{"formula": "BN_ads → B_ads + N_ads on the (111) surface of iridium", "xc": "rev-vdW-DF2", "remark": "this method missed its lab check", "activation barrier from the adsorbed reactant [eV]": 1.07}
{"formula": "Br-transfer step from adsorbed AlHBr to the W(110) surface, AlHBr* → AlH* + Br*", "xc": "optB88-vdW//rev-vdW-DF2", "remark": "the same calculation in rev-vdW-DF2 missed its lab check", "activation barrier from the adsorbed reactant [eV]": 0.28}
{"formula": "the reaction AlBrI* → AlI* + Br* on Al-terminated γ-TiAl(110)", "xc": "r2SCAN+rVV10//rev-vdW-DF2", "remark": "the same calculation in rev-vdW-DF2 missed its lab check; the slab's lower magnetic state isn't used", "activation barrier from the adsorbed reactant [eV]": 0.34}
{"formula": "O-transfer step from adsorbed CCHCCHCHCHCO to the Rh(111) surface, CCHCCHCHCHCO* → CCHCHCHCCHC* + O*", "xc": "optB88-vdW//rev-vdW-DF2", "remark": "the same calculation in rev-vdW-DF2 missed its lab check", "activation barrier from the adsorbed reactant [eV]": 1.58}